Compound; Case; Method; Shortest interfacial Si-Ir bond, adsorbate Si to substrate Ir [angstrom]
SiH2Cl2 on clean Ir(111); coverage 0.98 per nm², reacted: split into SiCl2 (on Ir) and 2 × H (on Ir), 2 Si-H bonds opened; vdW-DF2; 2.37